DFT results

Calculations on BiSnCu2Au2 in I4mm with MACE-MPA-0 (machine-learned potential) yield an E_f of -0.04 eV atom⁻¹.
With DFT-HSE06, we obtain for BaSrIr2Ge6 in Amm2 a theoretical band-gap energy of 0.00 eV.
With HSE06+D3(BJ), we obtain for CS2 (carbon bisulfide) in R-3c a theoretical Eg^dir of 3.915 eV.
With DFT-r2SCAN, we obtain for Zn3Cu in I4/mmm an atomic volume of 13.1 Å³ per atom.